Computed values

[r2SCAN meta-GGA] diamond cubic Si (space group Fd-3m), Au on Si's site next to interstitial F, charge -1, C1 but nearly Cs symmetry, local vibrational mode: the only one, mainly a stretch of Si-F: ω_harm = 787 1/cm, harmonic frequency calculated in the 64-atom host supercell with one k-point = 782 1/cm, harmonic vibrational frequency with silicon-30 substituted for silicon-28 at a site 1.63 Å from the defect's fluorine atom = 778 1/cm
[rev-vdW-DF2] low-cristobalite SiO2(101) (single-silanol coverage: 4.9 nm⁻²), band of the rock of CH3 bonded to C (mixed with the wag of CH2 bonded to C and Si; one mode per cell) at the reacting site after the step O-H* + Si(nPr)(OMe)3 → O-Si(nPr)(OMe)2* + MeOH, 1.6 nm² cell (remark: such values missed their lab check in r2SCAN+rVV10; the product may have lower forms): harmonic vibrational wavenumber ν̃ = 1013 1/cm
[rev-vdW-DF2] β-Si3N4(0001) with 6.0 NH2 and 6.0 NH per nm², band of the antisymmetric C-H stretch of CH3 bonded to C (2 modes per cell) at the reacting site after the step N-H* + Si(nPr)Cl3 → N-Si(nPr)Cl2* + HCl, 1.5 nm² cell (remark: such values missed their lab check in r2SCAN+rVV10; the product may have lower forms): ω_harm (intensity-weighted mean) = 2996 1/cm